Computed values

Within optB88-vdW//r²SCAN+rVV10, the reaction O-H* + Hf(NO3)4 → O-Hf(NO3)3* + HNO3 on a-SiO2 with a surface OH coverage of 4.1 per nm² (A = 1.45 nm² per cell) (remark: r2SCAN+rVV10 missed its lab check on barriers; one patch of a glass that a learned potential made; the slab has a lower form) is found to have a transition-state energy relative to the adsorbed state of 1.18 eV and an ETS relative to the separated reactants of -0.52 eV.